First-principles data

LDA on r2SCAN+rVV10 geometries gives a short-circuited Rh(111)/Hf<sub>0.5</sub>Zr<sub>0.5</sub>O<sub>2</sub>(111)/Rh(111) capacitor with the film in the ferroelectric Pca2_1 phase (6 cation planes thick, ordered alloy, fcc Rh strained to fit the film, abrupt single-domain model, polarization counted from cubic fluorite, with 1 O added for each outermost cation at its top interface, at the top electrode) (remark: the same calculation in r2SCAN+rVV10 missed its lab check; includes any change in the interface's bonding) a change in the interfacial barrier E<sub>C</sub> − E<sub>F</sub> on ferroelectric switching (P away from minus toward the electrode) of -0.15 eV.
LDA on r2SCAN+rVV10 geometries gives a shorted capacitor of polar (Pca21) Hf0.5Zr0.5O2 (001) between O-ended RuO2(100) electrodes (8 cation planes thick, ordered alloy, rutile RuO2 strained to fit the film, abrupt single-domain model, polarization counted from cubic fluorite, with 1/2 O added and 1/2 H added for each outermost cation at its top interface, at the top electrode) (remark: the same calculation in r2SCAN+rVV10 missed its lab check; sensitive to spin; includes any change in the interface's bonding) a change in the interfacial barrier E<sub>C</sub> − E<sub>F</sub> on ferroelectric switching (P away from minus toward the electrode) of -0.01 eV.
RPBE on r2SCAN+rVV10 geometries gives a short-circuited Pt(111)/Hf<sub>0.5</sub>Zr<sub>0.5</sub>O<sub>2</sub>(111)/Pt(111) capacitor with the film in the ferroelectric Pca2_1 phase (6 cation planes thick, ordered alloy, fcc Pt strained to fit the film, abrupt single-domain model, polarization counted from cubic fluorite, with W in place of all the outermost cations and 1 O added for each outermost cation at its top interface, at the bottom electrode) (remark: the same calculation in r2SCAN+rVV10 missed its lab check; an electrode reconstructed; sensitive to spin; includes any change in the interface's bonding) a change in the interfacial barrier E<sub>C</sub> − E<sub>F</sub> on ferroelectric switching (P away from minus toward the electrode) of -0.04 eV.
PBEsol on r2SCAN+rVV10 geometries gives a shorted capacitor of polar (Pca21) ZrO2 (001) between Ti-ended TiN(111) electrodes (8 cation planes thick, rock-salt TiN strained to fit the film, abrupt single-domain model, polarization counted from cubic fluorite, with 1 O removed for each outermost cation at its top interface, at the bottom electrode) (remark: the same calculation in r2SCAN+rVV10 missed its lab check; a band edge is near the Fermi level in r2SCAN+rVV10, so carriers may spill into the film; electrons in the film probably pin an interface's barrier; includes any change in the interface's bonding) a change in the interfacial barrier E<sub>C</sub> − E<sub>F</sub> on ferroelectric switching (P away from minus toward the electrode) of 0.46 eV.
PBEsol with a finer k-mesh on r2SCAN+rVV10 geometries gives a shorted capacitor of wurtzite Al0.86Sc0.14N (0001) between Mo-ended MoN(0001) electrodes (8 cation planes thick, ordered alloy with zigzag chains of the rarer cation, NiAs-type MoN strained to fit the film, abrupt single-domain model) (remark: the same calculation in r2SCAN+rVV10 missed its lab check; includes any change in the interface's bonding) a change in the interfacial barrier E<sub>C</sub> − E<sub>F</sub> on ferroelectric switching (P away from minus toward the electrode) of -0.57 eV.
LDA on r2SCAN+rVV10 geometries gives (001)-oriented polar orthorhombic HfO<sub>2</sub> (space group Pca2_1) between short-circuited titanium-terminated TiN(111) electrodes (8 cation planes thick, rock-salt TiN strained to fit the film, abrupt single-domain model, polarization counted from cubic fluorite) (remark: the same calculation in r2SCAN+rVV10 missed its lab check; includes any change in the interface's bonding) a change in the interfacial barrier E<sub>C</sub> − E<sub>F</sub> on ferroelectric switching (P away from minus toward the electrode) of -0.14 eV.
r2SCAN+rVV10 predicts that a shorted capacitor of polar (Pca21) HfO2 (001) between W(110) electrodes (8 cation planes thick, bcc W strained to fit the film, abrupt single-domain model, polarization counted from cubic fluorite, with 1/2 O added and 1/2 H added for each outermost cation at its top interface, at the bottom electrode) (remark: this method missed its lab check; includes any change in the interface's bonding) has a change in the interfacial barrier E<sub>C</sub> − E<sub>F</sub> on ferroelectric switching (P away from minus toward the electrode) of -0.56 eV and a λ<sub>eff</sub> of the electrode/film interface of -0.043 Å.
PBEsol with a finer k-mesh on r2SCAN+rVV10 geometries predicts that a shorted SrRuO<sub>3</sub>(001)/PbTiO<sub>3</sub>(001)/SrRuO<sub>3</sub>(001) MFM stack (tetragonal P4mm ferroelectric, RuO<sub>2</sub> electrode termination) (17 cation planes thick, ending in PbO, cubic perovskite SrRuO3 strained to fit the film, abrupt single-domain model, with Ca in place of all the outermost cations at its top interface, at the bottom electrode) (remark: the same calculation in r2SCAN+rVV10 missed its lab check; sensitive to spin; a band edge is near the Fermi level in r2SCAN+rVV10, so carriers may spill into the film; includes any change in the interface's bonding) has a change in the interfacial barrier E<sub>C</sub> − E<sub>F</sub> on ferroelectric switching (P away from minus toward the electrode) of 1.02 eV.
r2SCAN+rVV10 predicts that (001)-oriented polar orthorhombic Hf<sub>0.5</sub>Zr<sub>0.5</sub>O<sub>2</sub> (space group Pca2_1) between short-circuited nitrogen-terminated TiN(111) electrodes (8 cation planes thick, ordered alloy, rock-salt TiN strained to fit the film, abrupt single-domain model, polarization counted from cubic fluorite, with 1/2 O added for each outermost cation at its top interface, at the top electrode) (remark: this method missed its lab check; an electrode reconstructed; includes any change in the interface's bonding) has a change in the interfacial barrier E<sub>C</sub> − E<sub>F</sub> on ferroelectric switching (P away from minus toward the electrode) of 0.52 eV and a λ<sub>eff</sub> of the electrode/film interface of 0.036 Å.
LDA on r2SCAN+rVV10 geometries gives a shorted capacitor of tetragonal (P4mm) PbZr0.5Ti0.5O3 (001) between V(001) electrodes (16 cation planes thick, ending in (Zr,Ti)O2 below and PbO above, ordered alloy, bcc V strained to fit the film, single domain, at the top electrode) (remark: the same calculation in r2SCAN+rVV10 missed its lab check; the electrode is strained by up to 5.3%; a band edge is near the Fermi level in r2SCAN+rVV10, so carriers may spill into the film; an interface reacted; carriers spilled into the film in r2SCAN+rVV10, so barriers and fields reflect a pinned band edge, not the interface; includes any change in the interface's bonding) a change in the interfacial barrier E<sub>C</sub> − E<sub>F</sub> on ferroelectric switching (P away from minus toward the electrode) of 0.52 eV.
TASK on r2SCAN+rVV10 geometries predicts that a shorted capacitor of polar (Pca21) Hf0.5Zr0.5O2 (001) on Ti-ended TiN(111) and under Pd(111) (8 cation planes thick, ordered alloy, rock-salt TiN and fcc Pd strained to fit the film, abrupt single-domain model, polarization counted from cubic fluorite, at the bottom electrode) (remark: the same calculation in r2SCAN+rVV10 missed its lab check; the top electrode is strained by up to 5.4%; includes any change in the interface's bonding) has a change in the interfacial barrier E<sub>C</sub> − E<sub>F</sub> on ferroelectric switching (P away from minus toward the electrode) of 0.92 eV.
RPBE on r2SCAN+rVV10 geometries gives FE PbZr<sub>0.5</sub>Ti<sub>0.5</sub>O<sub>3</sub> (tetragonal, P4mm, (001) orientation) between the Co-terminated faces of two CoAl(001) electrodes shorted together (16 cation planes thick, ending in (Zr,Ti)O2 below and PbO above, ordered alloy, CsCl-type CoAl strained to fit the film, abrupt single-domain model, at the bottom electrode) (remark: the same calculation in r2SCAN+rVV10 missed its lab check; sensitive to spin; a band edge may be pinned at the Fermi level; a band edge is near the Fermi level in r2SCAN+rVV10, so carriers may spill into the film; includes any change in the interface's bonding) a change in the interfacial barrier E<sub>C</sub> − E<sub>F</sub> on ferroelectric switching (P away from minus toward the electrode) of 1.15 eV.
RPBE on r2SCAN+rVV10 geometries gives a shorted capacitor of polar (Pca21) Hf0.5Zr0.5O2 (001) on Ti-ended TiN(111) and under RuAl(110) (8 cation planes thick, ordered alloy, rock-salt TiN and CsCl-type RuAl strained to fit the film, abrupt single-domain model, polarization counted from cubic fluorite, at the bottom electrode) (remark: the same calculation in r2SCAN+rVV10 missed its lab check; includes any change in the interface's bonding) a change in the interfacial barrier E<sub>C</sub> − E<sub>F</sub> on ferroelectric switching (P away from minus toward the electrode) of 0.59 eV.
LDA on r2SCAN+rVV10 geometries gives a shorted capacitor of wurtzite Ga0.67Sc0.33N (0001) between Ir(111) electrodes (8 cation planes thick, ordered alloy with zigzag chains of the rarer cation, fcc Ir strained to fit the film, abrupt single-domain model) (remark: the same calculation in r2SCAN+rVV10 missed its lab check; includes any change in the interface's bonding) a change in the interfacial barrier E<sub>C</sub> − E<sub>F</sub> on ferroelectric switching (P away from minus toward the electrode) of -0.45 eV.
TASK on r2SCAN+rVV10 geometries gives a shorted MFM stack of TiC(110)/o-Hf<sub>0.5</sub>Zr<sub>0.5</sub>O<sub>2</sub>(001) (Pca21)/TiC(110) (8 cation planes thick, ordered alloy, rock-salt TiC strained to fit the film, single domain, polarization counted from cubic fluorite) (remark: the same calculation in r2SCAN+rVV10 missed its lab check; an electrode reconstructed; an interface reacted; includes any change in the interface's bonding) a change in the interfacial barrier E<sub>C</sub> − E<sub>F</sub> on ferroelectric switching (P away from minus toward the electrode) of 0.69 eV.
PBEsol with a finer k-mesh on r2SCAN+rVV10 geometries gives a shorted capacitor of polar (Pca21) Hf0.5Zr0.5O2 (001) between Si-ended CoSi2(001) electrodes (8 cation planes thick, ordered alloy, fluorite-type CoSi2 strained to fit the film, abrupt single-domain model, polarization counted from cubic fluorite, with 1/2 O added for each outermost cation at its top interface, at the top electrode) (remark: the same calculation in r2SCAN+rVV10 missed its lab check; the electrode is strained by up to 5.1%; includes any change in the interface's bonding) a change in the interfacial barrier E<sub>C</sub> − E<sub>F</sub> on ferroelectric switching (P away from minus toward the electrode) of 1.29 eV.